Computed values

ordered Ta0.3Nb0.7(510) surface [C2/m, #12] by r²SCAN -> work function 4.65 eV